Simulation summary

Calculations on rocksalt AlAs (space group Fm-3m) with GFN1-xTB (tight binding) yield a G_VRH of 35.07 GPa, a Young's modulus E in the Hill approximation of 93.18 GPa and an energy relative to the P63/mmc phase of -43.37 meV per atom. Experimentally, AlAs (F-43m) has a shear modulus of 44 GPa and a Young's modulus of 116 GPa.
With PET-OMat-S (machine-learned potential), we obtain for Hf2LaKO6 (space group Pmm2) a G_VRH of 82.03 GPa, a Young's modulus E in the Hill approximation of 207.0 GPa, a Poisson's ratio from the Hill-averaged bulk and shear moduli of 0.262, a vL (polycrystal) of 5.844 km s⁻¹, an isotropic aggregate VS of 3.321 km s⁻¹ and a Debye temperature (elastic) of 455.1 K.
With Stillinger-Weber (force field), we obtain for Zn2SeTe (space group P3m1) a G_VRH of 32.70 GPa, a Young's modulus E in the Hill approximation of 86.08 GPa, an elastic stiffness coefficient c11 of 132.2 GPa, an elastic stiffness coefficient c12 of 63.21 GPa, an elastic stiffness coefficient c13 of 49.13 GPa and an elastic stiffness coefficient c33 of 118.7 GPa.
Calculations on ZrAl2SrO6 (space group P4/mmm) with SevenNet-l3i5 (machine-learned potential) yield a G_VRH of 112.5 GPa, a Young's modulus E in the Hill approximation of 281.5 GPa, an elastic stiffness coefficient c11 of 300.4 GPa, an elastic stiffness coefficient c12 of 142.2 GPa, an elastic stiffness coefficient c13 of 114.0 GPa and an elastic stiffness coefficient c33 of 353.4 GPa.
With PET-MAD-S 1.6 (machine-learned potential), we obtain for hexagonal diamond Si (space group P63/mmc) a G_VRH of 55.53 GPa, a Young's modulus E in the Hill approximation of 137.4 GPa, an elastic stiffness coefficient c11 of 166.6 GPa, an elastic stiffness coefficient c12 of 53.71 GPa, an elastic stiffness coefficient c13 of 36.86 GPa and an elastic stiffness coefficient c33 of 197.3 GPa. In the lab, Si (Fd-3m) shows a Young's modulus of 170 GPa. In the lab, Si (diamond, Fd-3m) shows a shear modulus of 67 GPa (298 K, in the (111) plane).
Calculations on SnSi9 (space group R3m) with PET-OMAD-S (machine-learned potential) yield a G_VRH of 40.60 GPa, a Young's modulus E in the Hill approximation of 104.1 GPa, an elastic stiffness coefficient c11 of 140.9 GPa, an elastic stiffness coefficient c12 of 51.25 GPa, an elastic stiffness coefficient c13 of 44.48 GPa and an elastic stiffness coefficient c33 of 154.7 GPa.
Calculations on NbNaO3 (space group Pm-3m) with DFT (PBE) yield a G_VRH of 103.8 GPa, a Young's modulus E in the Hill approximation of 261.7 GPa, an energy relative to the R-3 phase of 33.77 meV per atom, a Poisson's ratio from the Hill-averaged bulk and shear moduli of 0.260 and a vL (polycrystal) of 8.594 km s⁻¹.
Calculations on W6Ta (space group Fmmm) with EAM (force field) yield a G_VRH of 140.4 GPa and a Young's modulus E in the Hill approximation of 362.6 GPa.